Calculations on a B_Si-Cu_i pair in α-quartz silicon dioxide (P3_221, No. 154) (q = 0, point group C1) with HSE06 at r²SCAN's lattice yield a ⟨d(B–O)⟩ over 2 O neighbors of the defect B of 1.423 Å.